Formula  System  Method  Remark  Molecular adsorption energy (negative if bound) [eV]
amorphous Si3N4 with 4.3 NH2 and 4.3 NH per nm²  dicarbonyl(cyclopentadienyl)(ethyl)ruthenium adsorbed on a full inhibitor layer of acetylacetone (enol) (bound by Hacac + NH2* → C5H7O2* + NH3; 3.4 per nm²), 1.16 nm² cell  rev-vdW-DF2//r2SCAN+rVV10  not checked against measurements; one patch of a glass that a learned potential made; the slab has a lower form  -0.58
bare ruthenium(0001)  (1-ethyl-1,4-cyclohexadiene)(ethylbenzene)ruthenium adsorbed on a full inhibitor layer of acetic acid (bound by AcOH → C2H3O2* + ½ H2; 7.6 per nm²), 1.57 nm² cell  r2SCAN+rVV10  not checked against measurements  -0.54
bare platinum(111)  trimethoxy(propyl)silane adsorbed, 1.07 nm² cell  RPBE//r2SCAN+rVV10  not checked against measurements; its electronic state is in doubt  0.89
bare copper(111)  tetraisopropoxohafnium adsorbed on a full inhibitor layer of acetylacetone (enol) (bound by Hacac → C5H7O2* + ½ H2; 2.7 per nm²), less one molecule per cell,, 1.48 nm² cell  optB88-vdW//r2SCAN+rVV10  not checked against measurements  -1.18
bare molybdenum(110)  tetrakis(dimethylamido)molybdenum adsorbed on a full inhibitor layer of bis(dimethylamino)dimethylsilane (bound by SiMe2(NMe2)2 → SiC6H17N2* + ½ H2; 2.0 per nm²), less one molecule per cell,, 1.54 nm² cell  rev-vdW-DF2//r2SCAN+rVV10  not checked against measurements; the inhibitors move aside, over an unknown barrier  -1.42
bare tungsten(110)  tris(dimethylamino)silane adsorbed on a full inhibitor layer of (dimethylamino)trimethylsilane (bound by SiMe3(NMe2) → SiC5H14N* + ½ H2; 2.0 per nm²), less one molecule per cell,, 1.48 nm² cell  optB88-vdW//r2SCAN+rVV10  not checked against measurements  -1.41
amorphous Al2O3 with 7.2 OH per nm²  bis(cyclopentadienyl)dihydridomolybdenum adsorbed on a full inhibitor layer of (dimethylamino)trimethylsilane (bound by SiMe3(NMe2) + H* → SiC3H9* + C2H7N; 2.7 per nm²), less one molecule per cell,, 1.11 nm² cell  optB88-vdW//r2SCAN+rVV10  not checked against measurements; one patch of a glass that a learned potential made; the slab has a lower form  -1.08
a-SiO₂ (4.1 OH/nm²)  MoOCl4 adsorbed on a full inhibitor layer of ethanol (bound by EtOH + OH* → C2H5O* + H2O; 3.4 per nm²), 1.45 nm² cell  rev-vdW-DF2//r2SCAN+rVV10  not checked against measurements; one patch of a glass that a learned potential made; the slab has a lower form  -0.58
a-HfO₂ (6.7 OH/nm²)  (cyclopentadienyl)tris(dimethylamido)hafnium adsorbed on a full inhibitor layer of HCOOH (bound by HCOOH + OH* → CHO2* + H2O; 6.7 per nm²), 1.19 nm² cell  HSE06-D3(BJ)//r2SCAN+rVV10  not checked against measurements; one patch of a glass that a learned potential made  -1.14
NH-terminated TiN(111) (a full NH monolayer on the sites of the next N layer)  HfCl4 adsorbed, 0.93 nm² cell  optB88-vdW//r2SCAN+rVV10  not checked against measurements  -1.43
hydroxylated monoclinic ZrO2(-111), with 4.5 bridging OH per nm²  tetrakis(dimethylamido)hafnium adsorbed on a full inhibitor layer of butanethiol (bound by BuSH + OH* → C4H9S* + H2O; 3.0 per nm²), 1.33 nm² cell  rev-vdW-DF2//r2SCAN+rVV10  not checked against measurements  -0.88